Computed values

crystal	space group	functional	mean distance from the Ru site to its 12 nearest neighbours [Å]
monoclinic Co-Ag-Ru compound Co2Ag3Ru	P2/m, no. 10	GGA-PBEsol	2.680